First-principles data

[DFT (PBEsol)] ordered Cs₂Te₁.₅Se₁.₅ (P1): energy of mixing from Cs2Te3 and Cs2Se3 in the Cmc21 structure = -34.30 meV/atom
[SG4] La₂Ir₄CuGa₃ (P4̄m2), neutral native copper interstitial, simulation box of 30 atoms (remark: doubtful: the average over energy may be far from the value at the Fermi level itself, and can even change the other way): density of states within about 0.4 eV of the Fermi level = 0.442 states/eV per atom
[r²SCAN+D3(BJ)+SOC] Pt2Te3 (R-3c), neutral Te interstitial, 30-atom cell, Te-rich (remark: doubtful: it includes the strain energy of another functional's geometry): defect formation energy = 2.2 eV
[DFT (r2SCAN)] ScV3O6 (R3): density = 4.655 g/cm³, mean distance to the nearest neighbour = 1.988 Å, lattice constant a = 5.093 Å, lattice constant c = 14.00 Å, mean distance from V to its 6 nearest neighbours = 2.027 Å, mean distance from Sc to its 6 nearest neighbours = 2.124 Å
[hybrid DFT (HSE06)] Ti5SiCN3 (Imm2): volume = 11 Å³/atom
[rev-vdW-DF2] AuN₂Se (P1̄): hole mass (harmonic mean over directions) = 0.749 m_e, highest zone-centre vibration of the computed cell = 2413 cm⁻¹
[vdW-DF2] cuprous chromite (CuCrO₂) (Cmcm), neutral missing copper atom, 32-atom cell, μ_i = μ_i(pure element) (remark: doubtful: it includes the strain energy of another functional's geometry): defect formation energy = 0.6 eV
[DFT (r2SCAN)] La3YTe4O4 (C2): density of states within about 0.4 eV of the Fermi level = 0.177 states/eV per atom, energy of mixing from LaTeO and YTeO in the Cmce structure = 5.366 meV/atom